gaseous AuMe2(PMe3)⁻, singlet, in loosely held pieces, anion of: dimethyl(trimethylphosphine)gold by ωB97X-D3(BJ) => zero-point energy 5.007 eV